First-principles data

| Compound | Symmetry | Method | Energy relative to the composition-weighted average of Cu2ZnGa2S5 and Cu2ZnGa2Se5 in their Cm forms [meV/atom] |
|---|---|---|---|
| Cu2ZnGa2Se2S3 | Cm | LDA | 6.493 |